DFT results

| formula | space group | case | method | remark | result |
|---|---|---|---|---|---|
| (110) HfRuFeGa surface | F4̄3m | 4.3 Å slab | PBEsol | - | surface energy γ 2.0 J/m2 |
| (010) Mg₂Au₃Ag₃ surface | Immm | 9.6 Å slab | r²SCAN+D4 | - | surface energy γ 1.0 J/m2 |
| Si₆CSn₂Ge₃ | C2 | - | PBEsol | - | mixing energy relative to Si₆CGe₅ and Si₆CSn₅ in the C2 structure 12.51 meV atom⁻¹ |
| Mg₆CrMnO₈ | P4/mmm | neutral Mg vacancy (site 1 of 3), 32-atom host supercell | LDA | - | N(E) within ~0.4 eV of E_F 0.073 states/eV per atom; near-E_F spin polarization 99.94 %; net spin magnetization integrated over the cell 16 μ_B; maximum local spin moment 4.492 μ_B |
| PtSnNb₂S₈ | Pm | - | r²SCAN+rVV10 | - | mean interlayer d-spacing 5.716 angstrom |
| B2PSb | R3m | (11-20) surface, 10.4 Å film | PET-OMat-S+D3(BJ) (machine-learned potential) | - | surface energy γ 1.4 J/m2 |
| La₂Sc₃ | R3̄m | - | PET-OMat-S (machine-learned potential) | - | bulk modulus B 36 GPa |
| (110) MgZrRhIn surface | F4̄3m | 4.6 Å slab | r²SCAN+SOC | - | computed bandgap 0.0 eV |
| (112̄0) CaGeSeO₆ surface | P312 | 4.9 Å slab | HSE06 | - | computed direct band gap 4.591 eV |
| (110) RhNiCuGa surface | F4̄3m | 4.1 Å slab | optB88-vdW | doubtful: it includes the strain energy of another functional's geometry | surface energy γ 1.9 J/m2 |
| strontium orthosilicate (Sr₂SiO₄) | Fddd | (010) face, 5.1 Å slab | vdW-DF-cx | - | CBM depth below vacuum 2.0 eV |
| (010) YBiO₄ surface | C2/c | 11.0 Å slab | PBEsol | - | CBM depth below vacuum 6.1 eV |